A surface Hf atom (bonded to 6 O, and to Cl of the adsorbate; 0.9 Å below the adsorbate-free surface's top heavy atom) beside the adsorbed product of the step SiMe3Cl → SiMe3* + Cl* on bare monoclinic HfO2(-111) (coverage 0.76 per nm²) was studied in r²SCAN ΔSCF on r²SCAN+rVV10 geometries (remark: its lab check passed, but had no case like this; the product may have lower forms; less sure for a transition metal in a compound), where its core-level Hf 4f7/2 binding-energy shift (relative to the substrate's own line) equals 0.18 eV, its initial-state part of the Hf 4f7/2 shift (relative to the substrate's own line) equals 0.14 eV and its final-state (screening) part of the Hf 4f7/2 shift (relative to the substrate's own line) equals 0.04 eV.